aqueous Si(OH)3-AsH2, before any attack on the bond shown by the dash by B3LYP-D4/C-PCM => Si-As distance (bond to the leaving group) 2.366 Å
gaseous NiCl2(C2H4), name: dichloro(ethylene)nickel by ωB97X-D3(BJ) => Hirshfeld charge on the Ni atom 0.35 e, Hirshfeld charge on each Cl atom -0.28 e, Hirshfeld charge on the ethylene ligand 0.20 e, Hirshfeld spin population on the Ni atom 1.65, Hirshfeld spin population on each Cl atom 0.14, Hirshfeld spin population on the ethylene ligand 0.08